{"formula": "monoclinic Mg5HgO6", "sg": "P2/m", "xc": "M06", "computed min. direct gap [eV]": 4.089}
{"formula": "tetragonal Cs2SnCl2I2", "sg": "I4/mmm", "case": "+1.6% (100) biaxial strain", "xc": "HSE", "computed min. direct gap [eV]": 2.179, "ΔE vs. the undeformed cell [meV per atom]": 1.922, "mean in-plane stress σ∥ (positive = tensile) [GPa]": 0.416, "observed": "unstrained Cs2SnCl2I2 (I4/mmm): optical gap = 2.62 eV (powder, diffuse reflectance)"}